DFT results

MgZn4S4Te (R3m) by PBEsol → conduction-band effective mass 0.15 mₑ
NbSe₂Br₂ (C2/m, No. 12), isolated sheet, 2 layers thick by rVV10 (remark: doubtful) → conduction-band effective mass 1.25 mₑ
ScTeI (Pmmn, No. 59), isolated sheet, 2 layers thick by HISS (remark: doubtful) → conduction-band effective mass 0.45 mₑ
Cu₂Zn₃HgB₂Se₈ (C2, No. 5) by BEEF-vdW → conduction-band effective mass 0.10 mₑ